Relaxed structures from a DFT study of one added water molecule (whole or as two hydroxyls) in amorphous Ga-Zn oxide (Ga:Zn = 1:2)

They can include metastable forms and reference structures, such as a clean host or a free molecule. Learned potentials proposed many of the starting structures, and made any amorphous part.

A periodic cell (Ga24H2O85Zn48), relaxed in r2SCAN:
159
Lattice="12.448 0 0 0 12.448 0 0 0 12.448" pbc="T T T"
Zn 6.056 10.54 0.087
Zn 12.279 10.469 0.119
O 6.459 0.029 0.158
Zn 8.871 2.725 0.186
Ga 11.752 4.352 0.225
Ga 8.997 5.786 0.249
O 10.817 5.918 0.164
Zn 6.443 4.379 0.292
Zn 9.337 9.015 0.272
Ga 8.319 12.231 0.269
O 11.341 12.165 0.334
Zn 4.905 7.403 0.504
O 3.004 7.453 0.669
O 2.913 12.406 0.729
Zn 11.824 7.458 0.762
Ga 2.398 1.685 0.903
O 10.725 2.993 0.914
O 7.051 2.681 1.005
Zn 2.521 5.603 1.014
Zn 11.944 1.447 1.11
O 3.989 2.635 1.063
O 0.801 4.679 1.222
O 5.902 9.017 1.224
Zn 5.544 1.351 1.312
O 6.122 6.041 1.26
Zn 2.243 10.703 1.477
Zn 7.309 7.645 1.584
O 8.933 11.995 1.941
O 8.774 5.244 2.023
O 8.928 8.476 2.096
O 0.373 10.7 2.14
O 1.204 2.04 2.29
Zn 10.817 11.608 2.319
O 12.056 7.837 2.606
O 3.725 10.573 2.602
Zn 10.145 4.12 2.777
O 2.821 4.803 2.855
Ga 5.064 9.403 2.87
Zn 7.386 2.528 2.969
Zn 4.291 3.471 2.97
Ga 1.06 3.946 2.968
Zn 7.045 5.399 2.962
O 6.323 0.858 3.082
O 9.22 2.538 3.336
Zn 7.586 11.851 3.305
O 11.534 0.754 3.36
O 4.793 7.673 3.427
Ga 12.352 9.468 3.405
O 11.829 4.592 3.624
O 6.104 3.876 3.662
O 10.62 10.133 3.71
Ga 9.576 8.505 3.761
O 6.442 10.32 3.772
Ga 0.833 1.183 3.922
Zn 3.346 6.345 4.01
Zn 12.104 6.495 4.135
O 3.848 2.117 4.236
O 7.381 6.847 4.204
Zn 3.142 11.165 4.315
Ga 10.1 1.384 4.392
O 1.575 6.902 4.525
H 7.662 9.589 4.515
O 1.084 2.886 4.667
Zn 5.388 1.132 4.768
O 1.645 12.294 4.781
O 10.408 7.286 4.899
O 8.999 12.398 4.895
Ga 5.808 7.396 4.985
O 8.448 9.31 5.059
O 3.414 9.404 5.135
O 0.487 9.579 5.156
Zn 8.749 6.166 5.43
Ga 1.896 8.42 5.449
O 4.644 6.066 5.517
Zn 9.825 10.737 5.478
O 4.53 11.959 5.544
Zn 2.858 2.818 5.642
Zn 6.597 3.743 5.604
O 8.419 4.328 5.647
Zn 5.934 10.578 5.619
Zn 12.083 3.723 5.696
O 10.803 2.231 5.876
O 6.71 1.73 6.126
Zn 0.744 11.289 6.199
O 12.238 5.61 6.323
H 0.753 5.745 6.295
O 5.925 8.685 6.294
Zn 8.105 0.47 6.595
O 2.644 4.441 6.676
Zn 9.342 3.31 6.934
Zn 10.562 7.923 6.896
Zn 3.943 9.319 7.008
O 7.192 11.189 7.034
Ga 3.436 12.435 6.954
Ga 4.272 5.188 7.086
O 8.683 7.21 7.1
O 10.332 9.828 7.069
O 2.296 8.162 7.225
O 2.664 1.611 7.265
O 5.58 3.947 7.275
Zn 7.618 8.858 7.31
O 2.348 11.004 7.338
O 11.845 12.186 7.337
Ga 11.363 1.512 7.803
O 12.366 3.118 7.751
O 9.386 1.449 7.883
Zn 5.864 2.155 7.892
Zn 1.801 3.44 8.036
O 4.85 0.445 8.229
O 9.939 4.553 8.28
Zn 11.786 5.161 8.273
Ga 11.171 10.78 8.386
Ga 5.985 11.426 8.431
O 4.878 9.998 8.518
O 4.009 6.202 8.62
Ga 9.138 6.168 8.576
Ga 2.392 7.098 8.642
O 10.813 7.11 8.821
O 1.143 5.785 8.992
Zn 1.765 10.402 9.151
Zn 3.1 1.166 9.259
O 7.784 9.045 9.303
O 12.399 9.758 9.28
O 7.586 5.946 9.473
Zn 8.553 1.178 9.574
O 6.939 2.293 9.584
O 11.708 1.367 9.746
O 9.977 11.372 9.699
O 2.223 2.858 9.841
O 7.156 11.976 9.765
Zn 7.193 4.167 10.039
O 2.622 8.448 9.969
O 2.245 12.037 10.035
Ga 8.365 10.56 10.08
Zn 11.656 8.187 10.226
Zn 4.548 9.096 10.156
Zn 4.568 5.845 10.434
Ga 0.555 2.405 10.511
Zn 7.232 7.542 10.491
Zn 6.108 0.978 10.835
Ga 1.222 5.448 10.795
O 12.348 4.151 10.918
Zn 10.84 0.196 10.991
O 4.219 1.254 11.001
O 5.333 7.551 11.014
O 5.439 4.261 11.063
Zn 3.803 3.216 11.338
O 4.568 10.601 11.376
O 9.03 1.041 11.531
O 2.876 5.085 11.519
O 0.615 7.114 11.494
Ga 3.37 11.97 11.453
O 8.332 4.368 11.727
Ga 2.072 8.279 11.765
O 11.133 8.961 12.043
O 8.219 10.48 11.953
O 0.947 1.846 12.201
O 8.277 7.408 12.161
O 1.66 9.986 12.194

A periodic cell (Ga24H2O85Zn48), relaxed in HSE06:
159
Lattice="12.448 0 0 0 12.448 0 0 0 12.448" pbc="T T T"
Zn 6.06 10.539 0.077
Zn 12.285 10.461 0.129
O 6.464 0.03 0.152
Zn 8.875 2.729 0.178
Ga 11.755 4.351 0.226
O 10.816 5.91 0.18
Zn 6.448 4.383 0.29
Ga 8.999 5.784 0.261
Zn 9.33 9.013 0.261
Ga 8.317 12.229 0.26
O 11.353 12.164 0.329
Zn 4.915 7.41 0.502
O 3.013 7.435 0.661
O 2.919 12.402 0.724
Zn 11.813 7.457 0.769
Ga 2.405 1.675 0.911
O 10.732 2.992 0.904
O 7.055 2.683 1.001
Zn 2.518 5.592 1.009
Zn 11.956 1.449 1.09
O 3.987 2.626 1.067
O 0.804 4.666 1.218
O 5.905 9.023 1.228
Zn 5.557 1.351 1.312
O 6.131 6.046 1.262
Zn 2.247 10.702 1.473
Zn 7.312 7.654 1.589
O 8.931 11.983 1.925
O 8.77 5.236 2.026
O 8.953 8.45 2.086
O 0.379 10.697 2.14
O 1.204 2.031 2.287
Zn 10.818 11.618 2.32
O 12.056 7.846 2.614
O 3.716 10.565 2.614
Zn 10.147 4.114 2.777
O 2.814 4.801 2.859
Ga 5.063 9.41 2.868
Zn 7.391 2.528 2.962
Zn 4.286 3.469 2.981
Ga 1.06 3.941 2.962
Zn 7.038 5.396 2.963
O 6.33 0.86 3.081
O 9.224 2.537 3.343
Zn 7.591 11.855 3.296
O 11.532 0.751 3.372
O 4.779 7.688 3.43
Ga 12.357 9.475 3.406
O 11.839 4.595 3.61
O 6.108 3.869 3.662
Ga 9.6 8.507 3.746
O 10.627 10.135 3.701
O 6.443 10.322 3.764
Ga 0.83 1.177 3.913
Zn 3.327 6.354 4.011
Zn 12.101 6.495 4.137
O 3.855 2.12 4.247
O 7.351 6.839 4.209
Zn 3.148 11.159 4.33
Ga 10.103 1.387 4.396
O 1.566 6.918 4.541
H 7.667 9.578 4.478
O 1.081 2.877 4.652
Zn 5.389 1.126 4.764
O 1.647 12.3 4.773
O 10.403 7.291 4.899
O 9.004 12.406 4.896
Ga 5.785 7.397 4.981
O 8.451 9.303 5.016
O 0.494 9.595 5.15
O 3.406 9.401 5.151
Zn 8.73 6.187 5.43
O 4.62 6.079 5.52
Ga 1.885 8.43 5.465
Zn 9.804 10.726 5.461
Zn 2.843 2.799 5.644
Zn 6.607 3.745 5.608
Zn 5.958 10.571 5.615
O 4.54 11.951 5.554
Zn 12.094 3.709 5.693
O 8.419 4.345 5.663
O 10.797 2.236 5.876
O 6.707 1.734 6.127
Zn 0.753 11.307 6.2
O 12.246 5.591 6.317
H 0.756 5.732 6.282
O 5.92 8.68 6.29
Zn 8.106 0.48 6.589
O 2.642 4.424 6.68
Zn 9.361 3.326 6.933
Zn 10.539 7.945 6.899
Zn 3.928 9.321 7.02
O 7.189 11.205 7.033
Ga 3.451 12.432 6.958
Ga 4.259 5.185 7.078
O 8.676 7.212 7.11
O 10.346 9.847 7.056
O 2.276 8.173 7.241
O 2.669 1.597 7.268
O 5.567 3.952 7.266
O 2.353 11.014 7.345
Zn 7.559 8.809 7.36
O 11.856 12.195 7.352
O 12.364 3.106 7.749
Ga 11.361 1.511 7.817
O 9.393 1.452 7.886
Zn 5.867 2.165 7.887
Zn 1.797 3.414 8.031
O 4.85 0.447 8.235
O 9.951 4.561 8.286
Zn 11.794 5.169 8.26
Ga 11.166 10.789 8.381
Ga 5.986 11.433 8.422
O 4.898 9.993 8.511
O 3.994 6.196 8.611
Ga 9.149 6.17 8.577
Ga 2.387 7.099 8.645
O 10.804 7.124 8.819
O 1.133 5.8 9.002
Zn 1.748 10.418 9.152
Zn 3.093 1.159 9.265
O 7.774 9.048 9.322
O 12.388 9.771 9.28
O 7.602 5.948 9.472
Zn 8.55 1.187 9.571
O 6.941 2.299 9.581
O 9.974 11.367 9.697
O 11.713 1.372 9.757
O 2.219 2.85 9.839
O 7.156 11.978 9.756
Zn 7.191 4.175 10.049
O 2.627 8.431 9.98
O 2.251 12.034 10.048
Ga 8.36 10.568 10.074
Zn 11.66 8.194 10.227
Zn 4.54 9.101 10.153
Zn 4.556 5.851 10.428
Ga 0.559 2.407 10.519
Zn 7.233 7.529 10.502
Zn 6.108 0.976 10.824
Ga 1.218 5.45 10.795
O 12.355 4.148 10.926
Zn 10.836 0.192 10.989
O 4.223 1.255 11.002
O 5.333 7.551 11.009
O 5.438 4.272 11.064
Zn 3.807 3.219 11.334
O 4.573 10.606 11.371
O 9.029 1.038 11.53
O 2.87 5.082 11.508
O 0.617 7.107 11.502
Ga 3.383 11.977 11.454
O 8.334 4.375 11.733
Ga 2.074 8.265 11.77
O 8.218 10.483 11.942
O 11.133 8.958 12.05
O 0.968 1.85 12.201
O 8.281 7.399 12.166
O 1.661 9.965 12.204
